We ran r2SCAN with the coupling to phonons on B8 AlP and found that its Sommerfeld coefficient γ in r2SCAN, with any correction for spin-orbit coupling is 0.52 mJ/(mol K²).
When calcium-intercalated graphite (CaC6) is calculated with r2SCAN with the coupling to phonons, the Sommerfeld coefficient γ in r2SCAN, with any correction for spin-orbit coupling is 6.09 mJ/(mol K²).
When tetragonal Pd2Nb7Li3 (space group P4/mmm, No. 123) (spin-orbit: if heavy) is calculated with r2SCAN with the coupling to phonons, the Sommerfeld coefficient γ in r2SCAN, with any correction for spin-orbit coupling is 41.32 mJ/(mol K²).
When ScZrTc4 (space group P-3m1) (spin-orbit: if heavy) is calculated with r2SCAN with the coupling to phonons, the Sommerfeld coefficient γ in r2SCAN, with any correction for spin-orbit coupling is 28.35 mJ/(mol K²).
When rhombohedral Al3Ni2Si (space group R3m, No. 160) (spin-orbit: if heavy) is calculated with r2SCAN with the coupling to phonons, the Sommerfeld coefficient γ in r2SCAN, with any correction for spin-orbit coupling is 7.25 mJ/(mol K²).
When monoclinic Y3NS (space group C2/m, No. 12) (spin-orbit: if heavy) is calculated with r2SCAN with the coupling to phonons, the Sommerfeld coefficient γ in r2SCAN, with any correction for spin-orbit coupling is 6.02 mJ/(mol K²).
We ran r2SCAN with the coupling to phonons on CoNi4Zn2Si8 (space group R-3m) (spin-orbit: if heavy) and found that its Sommerfeld coefficient γ in r2SCAN, with any correction for spin-orbit coupling is 15.07 mJ/(mol K²).
When CsCl-type RuSc is calculated with r2SCAN with the coupling to phonons, the Sommerfeld coefficient γ in r2SCAN, with any correction for spin-orbit coupling is 4.58 mJ/(mol K²).
When fluorite-type NbH2 (spin-orbit: if heavy) is calculated with r2SCAN with the coupling to phonons, the Sommerfeld coefficient γ in r2SCAN, with any correction for spin-orbit coupling is 3.12 mJ/(mol K²).
We ran Eliashberg theory (on r2SCAN's linear response, with PBEsol's spin-orbit correction) on 1T-SiTe2 (space group P-3m1) and found that its Sommerfeld coefficient γ in r2SCAN, with any correction for spin-orbit coupling is 6.17 mJ/(mol K²), its superconducting temperature by anisotropic Eliashberg theory in r2SCAN, with any correction for spin-orbit coupling is 4.3 K, its electron-phonon coupling λ is 0.79, its superconducting temperature by isotropic Eliashberg theory in r2SCAN, with any correction for spin-orbit coupling is 3.9 K, its spread of the superconducting gap over the Fermi surface in r2SCAN, with any correction for spin-orbit coupling is 26 % and its London penetration depth without defects in r2SCAN, with any correction for spin-orbit coupling is 84 nm.
We ran r2SCAN with the coupling to phonons on tetragonal RuBaGe3 (space group I4mm, No. 107) (spin-orbit: if heavy) and found that its Sommerfeld coefficient γ in r2SCAN, with any correction for spin-orbit coupling is 9.71 mJ/(mol K²).
When orthorhombic ThLa3Si8 (space group C222, No. 21) is calculated with Eliashberg theory (on r2SCAN's linear response, with PBEsol's spin-orbit correction), the Sommerfeld coefficient γ in r2SCAN, with any correction for spin-orbit coupling is 22.50 mJ/(mol K²), the superconducting temperature by anisotropic Eliashberg theory in r2SCAN, with any correction for spin-orbit coupling is 3.3 K, the electron-phonon coupling λ is 0.61, the superconducting temperature by isotropic Eliashberg theory is 3.2 K, the spread of the superconducting gap over the Fermi surface in r2SCAN, with any correction for spin-orbit coupling is 24 % and the London penetration depth without defects in r2SCAN, with any correction for spin-orbit coupling is 51 nm.
We ran r2SCAN with the coupling to phonons on tetragonal Sc4O5 (space group I4/m, No. 87) (spin-orbit: if heavy) and found that its Sommerfeld coefficient γ in r2SCAN, with any correction for spin-orbit coupling is 10.30 mJ/(mol K²).
We ran r2SCAN with the coupling to phonons on tetragonal Be6Cu7 (space group I4/mmm, No. 139) and found that its Sommerfeld coefficient γ in r2SCAN, with any correction for spin-orbit coupling is 9.70 mJ/(mol K²).
When Ti2CN (space group R-3m) is calculated with r2SCAN with the coupling to phonons, the Sommerfeld coefficient γ in r2SCAN, with any correction for spin-orbit coupling is 4.51 mJ/(mol K²).
We ran r2SCAN with the coupling to phonons on NiZnAs (space group F-43m) (spin-orbit: if heavy) and found that its Sommerfeld coefficient γ in r2SCAN, with any correction for spin-orbit coupling is 6.35 mJ/(mol K²).